DFT results

ZrGaSi2 (space group Cmcm) was studied in r2SCAN, where its mean atomic volume equals 17.5 Å³/atom.

Within r2SCAN+U+rVV10, LaVF7 (space group Pmmn) is found to have a highest magnetic moment on any atom of 0.76 μB, a μ_0M_s of 0.00 T and an E(lowest non-FM order) − E(FM) of -11 meV per magnetic atom.

Within r2SCAN, Zr2TiN4 (space group C2/m) is found to have a ΔH_f of -1.77 eV/atom.

AlC (space group R-3m) was studied in r2SCAN+rVV10, where its mean atomic volume equals 11.4 Å³/atom.

Within r2SCAN+rVV10, CoIn2Te4 (space group P3m1) (remark: the magnetic order is undecided) is found to have a highest magnetic moment on any atom of 2.23 μB and a μ_0M_s of 0.00 T.

Experimentally, AlPO4 (berlinite, P3121) has a bulk modulus of 29.3 GPa (single crystal, 298 K, adiabatic). aluminum phosphate (space group P4/m) was studied in r2SCAN, where its incompressibility equals 169 GPa.

Within a study of an altermagnet's splitting in HSE06 (with r2SCAN+U's k-mesh correction), tetragonal lithium manganese(III) oxide (remark: from a coarse k-mesh) is found to have a mean altermagnetic spin-splitting energy calculated with the HSE06 hybrid functional of 0.078 eV.

Within r2SCAN+U, NiAsO4 (space group P2_1/c) is found to have an energy by which the lowest altermagnetic ordering is favored over its best non-AM competitor of -73.3 meV per magnetic atom.